DFT results

LaRbCl4(11-20) in R-3m, 7.6 Å film by PBE → CBM depth below vacuum 3.2 eV
BeTe(110) in F-43m, 9.9 Å film by HSE06@PBE → CBM depth below vacuum 3.4 eV